compound; symmetry; system; theory; density of states within about 0.4 eV of the Fermi level [states/eV per atom]
As₂Te₅; C2/m; neutral v(Te) (2-fold site), 35 atoms per supercell; rVV10; 0.317